{"formula": "Al1 Mg14 Sn1", "sg": "P312, no. 149", "case": "neutral Mg vacancy defect (v_Mg) (next to 2 Al and 10 Mg), vs. pure elements, 48 atoms/cell", "xc": "PBEsol", "formation energy [eV]": 0.74}
{"formula": "Be12 Fe1", "sg": "I4/mmm, no. 139", "case": "neutral Fe vacancy defect (v_Fe), 52-atom supercell, Be-rich conditions", "xc": "r²SCAN+rVV10", "remark": "doubtful: it includes the strain energy of another functional's geometry", "formation energy [eV]": 2.60}
{"formula": "B1 Ga2 N3", "sg": "Imm2, no. 44", "case": "neutral Ga on the B site (Ga_B), vs. pure elements, 30 atoms/cell", "xc": "r²SCAN", "formation energy [eV]": 0.89}
{"formula": "As4 Cu1 Zr2", "sg": "P-4m2, no. 115", "case": "neutral Kr interstitial (Kr_i), vs. pure elements, 28 atoms/cell", "xc": "PBEsol", "formation energy [eV]": 6.26}
{"formula": "Nb1 Rh2 Zn1", "sg": "I4/mmm, no. 139", "case": "neutral Nb on the Zn site (Nb_Zn), vs. pure elements, 32 atoms/cell", "xc": "HSE06", "remark": "doubtful: it includes the strain energy of another functional's geometry", "formation energy [eV]": 1.17}
{"formula": "Cd1 Na2 O4 Pb1", "sg": "P2/m, no. 10", "case": "neutral Na vacancy defect (v_Na) (site 2 of 2), vs. pure elements, 32 atoms/cell", "xc": "PET-OMat-S (machine-learned potential)", "formation energy [eV]": 3.24}
{"formula": "Al2 As3 Ga2 P1", "sg": "Pmm2, no. 25", "case": "neutral H interstitial (H_i), vs. pure elements, 32 atoms/cell", "xc": "HSE06", "remark": "doubtful: it includes the strain energy of another functional's geometry", "formation energy [eV]": 2.20}
{"formula": "As2 In8 P3 Sb3", "sg": "Cm, no. 8", "case": "neutral In vacancy defect (v_In) (site 8 of 8), vs. pure elements, 48 atoms/cell", "xc": "PBEsol", "formation energy [eV]": 3.04}
{"formula": "Al8 Ca1 Mn4", "sg": "Immm, no. 71", "case": "neutral Al vacancy defect (v_Al) (14-fold site), vs. pure elements, 26 atoms/cell", "xc": "MACE-MPA-0 (machine-learned potential)", "formation energy [eV]": 1.99}
{"formula": "Pb1 S1 Se2 Sn2", "sg": "I4/mmm, no. 139", "case": "neutral Sn vacancy defect (v_Sn), vs. pure elements, 30 atoms/cell", "xc": "r²SCAN", "remark": "doubtful: the cells may differ in a second way, such as a distortion that only some of them made, so their differences needn't come from the stated change", "formation energy [eV]": 0.49}
{"formula": "Ni5Ge3", "sg": "P63/mcm", "case": "neutral Ni vacancy (5-fold site), 32-atom cell, Ni-rich", "xc": "LDA", "remark": "doubtful: it includes the strain energy of another functional's geometry", "formation energy [eV]": 0.46}
{"formula": "Sr2Rh4PdSb3", "sg": "P-4m2", "case": "neutral Rh vacancy (site 3 of 3), 30-atom cell, from the pure elements", "xc": "PET-OMAD-S (machine-learned potential)", "formation energy [eV]": 0.14}